Simulation summary

When Cs2RbOCl [Cmcm] is calculated with r2SCAN+rVV10, the electrons per atom (filled shells, Cs 5p) is 5.9, the band centre from the valence band top (filled shells, Cs 5p) is -8.79 eV, the electrons per atom (filled shells, Rb 4p) is 6.0, the band centre from the valence band top (filled shells, Rb 4p) is -11.55 eV, the electrons per atom (filled shells, O 2p) is 5.4 and the band centre from the valence band top (filled shells, O 2p) is -0.32 eV.